Computed values

- tetragonal Ti3Ir4In (#123): r²SCAN shear elastic modulus 99.7 GPa, Young's modulus 262 GPa, Poisson's coefficient ν 0.31, density 13.9 g cm⁻³, modulus of hydrostatic compression 234 GPa, universal anisotropy index A^U 0.47
- orthorhombic Y2SiAs (#63): r²SCAN yttrium 4d occupation number per atom 2.1, silicon 3p occupation number per atom 3.0, occupied Si 3p band centre relative to E_F -2.93 eV, arsenic 4s occupation number per atom 1.5, occupied As 4s band centre relative to E_F -10.79 eV, arsenic 4p occupation number per atom 3.9
- triclinic NiNb2O6 (#2): r2SCAN+U mean Ni Bader volume 8.8 Å^3, mean Nb Bader volume 10.1 Å^3, mean O Bader volume 13.8 Å^3
- HfZr6Rh2 (C2/m): r²SCAN bulk modulus B 117 GPa
- monoclinic Rb2PaUTe4 (#10): r2SCAN+rVV10 net magnetic moment μ 0.00 μB/atom
- monoclinic C4H9FeN2O2S (#12): r2SCAN+rVV10 minimum hydrogen–carbon bond distance d_min 1.09 Å, minimum nitrogen–oxygen bond distance d_min 1.17 Å, smallest carbon–carbon separation d_min 1.51 Å, minimum nitrogen–iron bond distance d_min 1.64 Å, minimum carbon–sulfur bond distance d_min 1.88 Å
- tetragonal MgGaAlTe4 (#82): r2SCAN+rVV10 main component V_zz of the EFG tensor at Te -28.1 ×10²¹ V/m², η of the EFG at Te 0.86
- triclinic Mg4In2Sn3 (#2): r²SCAN main component V_zz of the EFG tensor at In 6.58 ×10²¹ V/m², η of the EFG at In 0.87, In quadrupolar coupling magnitude 123 MHz, highest NQR transition frequency for In 19.2 MHz
- monoclinic Tl2MgNpS4 (#10): r2SCAN+rVV10 conduction-band density-of-states effective mass 4.9 m0, CB effective density of states at 300 K 2.7e+20 cm^-3, E(next same-spin CB) − E(lowest CB) 0.00 eV, effective hole mass 0.76 m0, hole DOS effective mass 1.0 m0, effective DOS N_v (T = 300 K) 2.7e+19 cm^-3
- Ti2SnS4 (C2/m): r²SCAN volume-normalized absorption cross section of a small nanosphere in water (400–700 nm) 17 μm²/μm³, volume-normalized absorption cross section of a small nanosphere in water (700–1350 nm) 9.1 μm²/μm³
- tetragonal MgCu15Zn4 (#123): r²SCAN ħω_p 8.17 eV, v_F,rms 10.4 ×10⁵ m/s, product of electrical resistivity ρ and carrier mean free path λ 7.88 ×10⁻¹⁶ Ω m², minimum plasma frequency 8.06 eV, ħω_p (max) 8.23 eV, best-axis ρλ 7.76 ×10⁻¹⁶ Ω m²
- monoclinic C8H16N4O5 (#4): r2SCAN+rVV10 VB1–VB2 splitting 0.17 eV
- tetragonal CsNaTcO4 (#82): HSE06 theoretical bandgap 2.10 eV
- trigonal CrRh3Ga2 (#164): r²SCAN Cr 3d PDOS at E_F (states/eV/Cr atom) 1.28, Rh 4d PDOS at E_F (states/eV/Rh atom) 0.65, Ga 4s PDOS at E_F (states/eV/Ga atom) 0.016, Ga 4p PDOS at E_F (states/eV/Ga atom) 0.088
- orthorhombic Mg5Ga2 (#72): r²SCAN mean Mg Bader volume 8.2 Å^3, mean Ga Bader volume 50.1 Å^3
- monoclinic Ba6AuN3 (#11): r2SCAN+rVV10 ⟨q_Bader⟩(Ba) 1.09 e, ⟨q_Bader⟩(Au) -1.16 e, ⟨q_Bader⟩(N) -1.79 e